First-principles data

Formula; Case; Method; Remark; Result
hydrolysis of the B-O bond in B(OH)F-OSi(OH)3 (a borosilicate glass cluster model) by water in aqueous solution; neat H₂O, associative path, 3 added explicit H₂O; ωB97M-V/SMD//B3LYP-D4; this method missed its lab check; "ΔG of the reactant complex vs. separated reactants (25 °C) 7.7 kJ/mol; relative Gibbs energy of TS1 (B-O formation, 25 °C, separated reactants taken as zero) 19.2 kJ/mol; Gibbs free energy of the first intermediate (adduct) relative to the separated reactants at 25 °C 2.6 kJ/mol; free energy of intermediate 2 (an adduct) with respect to the isolated reactants at 25 °C 12.6 kJ/mol; relative free energy ΔG of the adduct INT3 at 25 °C with the separated reactants as reference 23.2 kJ/mol; TS4 Gibbs energy ΔG referenced to the separate reactants at 25 °C (B–O bond rupture) 29.0 kJ/mol"
bare (111)-oriented copper surface; ordered monolayer of the phosphonic acid C18H39O3P (R-PO(OH)2 → RPO3* + H2, R = octadecyl), 4.55 molecules per square nanometre, with 1 in the computational cell; rev-vdW-DF2; "this kind of calculation missed its lab check; such tilts were far too large"; off-normal tilt of the molecular chains 39 °